Calculated properties

rhombohedral Li3Ba4SiP2 (0001) in R3m by DFT-r2SCAN (remark: on the first side of (0001), nearest to Li and Si) → activation barrier E_a for dissociative adsorption of N2(g) calculated with the r2SCAN functional 0.76 eV, E_a(N2* dissociation, r2SCAN) 1.16 eV, r2SCAN saddle-point energy for N2 dissociation 0.76 eV, N2 dissociated-state energy with the fragments next to each other (r2SCAN meta-GGA) -0.64 eV